Crystal; Space group; Method; Remark; ΔE_mix vs. Amm2 Zn4S3Se and Amm2 Zn4Te3Se [meV per atom]
Zn4TeS2Se; Pm; PBE+D3; doubtful: it includes the strain energy of another functional's geometry; 42.74